{"formula": "hexagonal RuTi5", "sg": "P63/mmc, No. 194", "case": "(10-10)-oriented surface, film 4.7 angstroms in thickness", "xc": "r²SCAN", "mean distance to the closest neighbouring atom [Å]": 2.535, "slab thickness between the outermost nuclei [Å]": 3.171, "shortest nearest-neighbor distance [Å]": 2.493}
{"formula": "monoclinic Mo3S2Se3Te", "sg": "Cm, No. 8", "case": "sheet, number of layers: 1", "xc": "r2SCAN+D3(BJ)", "mean distance to the closest neighbouring atom [Å]": 2.479, "thickness between the outermost atoms [Å]": 3.632, "length of lattice vector a [Å]": 3.297, "b [Å]": 17.08}
{"formula": "HfRhAs", "sg": "P-62m", "case": "(10-10) surface, 17.2 Å film", "xc": "r²SCAN", "mean distance to the closest neighbouring atom [Å]": 2.576, "slab thickness between the outermost nuclei [Å]": 15.86, "shortest nearest-neighbor distance [Å]": 2.467}
{"formula": "MgYbGa4", "sg": "P-6m2", "case": "(11-20) surface, 6.5 Å film", "xc": "r²SCAN", "mean distance to the closest neighbouring atom [Å]": 2.743, "slab thickness between the outermost nuclei [Å]": 4.786, "shortest nearest-neighbor distance [Å]": 2.528}